## L10 TiAl(111) with one adsorbed H atom per cell, 111 Å² surface cell
r2SCAN results
average interfacial Ti-H bond length (added atoms to substrate): 1.92 angstrom